## monoclinic ZrMoS2Te2 in Cm, #8, sheet, 1-layer slab
LDA results
remark: doubtful
work function φ: 5.9 eV

## PdF5 in C2/c
r²SCAN+D3(BJ) results
remark: doubtful: it includes the strain energy of another functional's geometry
formation energy from the elements: -1.1 eV per atom

## Ta2PtAl3 in R-3m, neutral Pt-on-Ta antisite, 24-atom cell
HSE12 results
DOS within ~0.4 eV of EF: 0.286 states/eV per atom

## rhombohedral Ba3CaRh8In4 in R-3m, #166
GGA-PBEsol results
average volume per atom: 24 A^3/atom

## rhombohedral La4Ti3O12 in R-3, #148, Ta at the Ti position (site 2 of 2), 1/6 substitution
r²SCAN results
net spin magnetisation per cell: 1 μB
largest local magnetic moment (spin contribution): 0.335 μB

## Pd6Cu2B in Fm-3m, Ag substituting for Pd, 1 in 24
HSE results
remark: doubtful
DOS within ~0.4 eV of EF: 0.276 states/eV per atom

## Y3In4 in R-3, neutral In vacancy (8-fold site), 28-atom cell, Y-rich
GGA-PBEsol results
E_form: 0.4 eV

## orthorhombic RbLiCl2 in Cmcm, #63
LDA results
calculated bandgap energy: 4.7 eV